DFT results

According to r²SCAN+D3(BJ), ordered Mo₀.₅W₀.₅ReS₂Te₂ (Cm) has a mean distance from Mo to its 6 nearest neighbours of 2.486 Å and a mean distance from W to its 6 nearest neighbours of 2.520 Å.
At the r²SCAN+D3(BJ) level, Mo₂WVSe₅Te₃ (Pm) shows a mean distance from Mo to its 6 nearest neighbours of 2.620 Å and a mean distance from W to its 6 nearest neighbours of 2.565 Å.
At the r2SCAN level, MoZr₂N₃ (P2₁/m) shows a mean distance from Mo to its 6 nearest neighbours of 2.269 Å.
According to r2SCAN, Ta4MoWO12 (C2/m) has a mean distance from Mo to its 6 nearest neighbours of 2.141 Å and a mean distance from W to its 6 nearest neighbours of 2.059 Å.
At the r²SCAN+rVV10 level, MoWVReTe8 (Cm) shows a mean distance from Mo to its 6 nearest neighbours of 2.723 Å and a mean distance from W to its 6 nearest neighbours of 2.724 Å.
According to r2SCAN, Mo₂As₃ (C2/m) has a mean distance from Mo to its 6 nearest neighbours of 2.558 Å.